When the reaction Se-Se + HF → Se-F + H-Se of one molecule with one Se-Se bond in As2Se3 glass (at one 2.35 Å bond picked for a low transition state, for a low product and as typical, with the attacked Se bonded to 1 Se and 1 As, and the leaving Se to 1 Se and 1 As at an angle of 101° to the bond) is calculated with transition-state theory on r²SCAN+rVV10 (remark: not checked against measurements; a learned potential made the glass; other bonds change too; the highest of 2 saddles; the attacked bond doesn't fully break; no tunnelling or back reaction), the pre-exponential factor including the ZPE term at 900 °C (log10 of the value in s⁻¹) is 12.6.